With r2SCAN, we obtain for a (101) film of VMo4Si3 (about 11 Å thick (on the ordered crystal's own axes), with Nb for the outermost Mo) a DOS within ~0.2 eV of E$_F$ of 0.751 states/eV per atom. With r2SCAN, we obtain for the (11-20) surface of Ba2PdCuP2 [P-6m2] (8.3 Å film) a mean NN distance of 2.577 angstrom, a film thickness measured between the outermost atomic centers of 6.583 angstrom and a minimum nearest-neighbour distance of 2.241 angstrom. Calculations on MgNbZn$_2$ [P4/mmm] with vdW-DF-cx yield a DOS within ~0.4 eV of E$_F$ of 0.347 states/eV per atom. With r2SCAN, we obtain for Zn substituting for Pd (next to 2 Mg, 4 Mn and 6 Pd) in MgMn2Pd5 [C2/m] (1 in 20) a substitutional energy of 0.27 eV. Calculations on a 2D sheet of SSeSn [P6$_3$mc] (layer count 3) with rev-vdW-DF2 yield a hole effective mass m$_h$* harmonically averaged over directions of 0.391 m0. With r2SCAN, we obtain for GeNiZr(100) surface [P4/nmm] (13.3 Å thick film) an E$_{vac}$ − E$_F$ of 3.98 eV. Calculations on AgAl$_2$CuSe$_4$ [I-42m] with PET-OMat-S (machine-learned potential) yield an atomic volume of 23.6 Å³ per atom. Calculations on a neutral Fe-on-Al antisite in Fe4CoAl2 [R-3m] (28-atom cell, from the pure elements) with MACE-MPA-0 (machine-learned potential) yield a ΔE$_f$ of 0.87 eV. Calculations on AlGaSeSTe [Cc] with LDA yield a theoretical energy band gap of 1.69 eV. Calculations on Ni-site Rh ($\mathrm{Rh_{Ni}}$) in nickel germanate [Fd-3m] (1 in every 8 substituted) with GAM (remark: doubtful: it includes the strain energy of another functional's geometry) yield a substitutional energy of 1.51 eV. Calculations on a neutral Fe-on-Sc antisite in Sc2HfFe9 [R-3m] (36-atom cell, from the pure elements) with MACE-MPA-0 (machine-learned potential) yield a ΔE$_f$ of 1.46 eV. Calculations on Au$_4$Zn(10-11) surface [R-3m] (5.0 Å thick film) with HISS (remark: doubtful: it includes the strain energy of another functional's geometry) yield a surface energy γ of 0.87 J m-2.